HSE06 on r2SCAN+rVV10 geometries predicts that wurtzite GaN doped with 25% B on the cation sites (0 GPa, one Ga36B12N48 quasirandom supercell, lowest of the unconstrained ferroelectric switching paths found, 48 formula units) has a calculated energy gap (at the transition state) of 3.8 eV.
harmonic transition-state theory on optB88-vdW//rev-vdW-DF2 gives the reaction Mo(EtCp)* + O* → Mo(cyclo[C(CH2CH2)CHCHCHCH])* + OH* on Mo(110) (remark: the same calculation in rev-vdW-DF2 missed its lab check on barriers) a log10(k_f/s⁻¹) at 200 °C, per site at unit coverages of -7.3, a log10(k_f/s⁻¹) at 300 °C, per site at unit coverages of -3.9, a log10(k_f/s⁻¹) at 400 °C, per site at unit coverages of -1.4 and a log10(k_rev/s⁻¹) at 300 °C, per site at unit coverages of 3.5.
B2GP-PLYP-D3(BJ)//ωB97X-D3(BJ) predicts that the gas-phase electron-impact dissociative ionization e + AsH2(SH) → AsH(SH)⁺ + H + 2e (remark: not checked against measurements) has a thermodynamic threshold (T = 0 K) of 10.79 eV.
ωB97M-V/SMD//B3LYP-D4 gives the second intermediate in the aqueous cleavage of the In-O bond of In(OH)2(H2O)-OIn(OH)2(H2O) (a cluster model of In2O3) by H2O2 (keeping its O-O bond) (3 further explicit waters, etchant at 1 mol/L, a path on which the metal first binds the new group; at this point: with the bond whole and a new group other than water on the metal) an In–O(leaving group) Wiberg bond index of 0.35, a q_IAO(central In) of 1.56 e and a charge of the departing O atom in the intrinsic atomic orbital basis of -0.91 e.
rev-vdW-DF2 predicts that formation of cyclo[CH(Si)CHCHCHCH]* and Cl* from cyclo[CH(SiCl)CHCHCHCH]* on the NiSi(111) facet with Ni/Si termination (remark: this method missed its lab check) has a forward activation barrier from the adsorbed reactant of 0.41 eV.
r2SCAN gives the twin lamella three spacings thick on (111) in Pt (space group Fm-3m) (both faces together) (remark: rough) a normal displacement across the fault (positive for expansion) of 0.08 Å.
vdW-DF2 predicts that SiH2(NHtBu)2 adsorbed on Ru(0001), with a quarter layer of O in hcp hollows (2×2) (adsorbed without dissociation, 0.57/nm²) (remark: not checked against measurements; at best metastable, as a reacted form is lower in r2SCAN+rVV10) has an E_slab+ads − E_slab − E_ads,free of -1.28 eV.
r2SCAN predicts that an O atom (bonded to 3 In and 1 Zn; 2.61 Å from the defect) at an O vacancy (charge 0; the missing O was bonded to 1 In and 2 Ga; nearest metals Ga at 1.4 Å, Ga at 1.5 Å, In at 2.3 Å, In at 3.3 Å and In at 3.7 Å) in amorphous InGaZnO4 generated with a cooling rate of 270 K/ps (remark: such values missed their lab check; a learned potential made the glass; includes a lasting rearrangement of the glass) has a ¹⁷O quadrupolar coupling constant C_Q of -2.60 MHz and an EFG asymmetry parameter η of 0.40.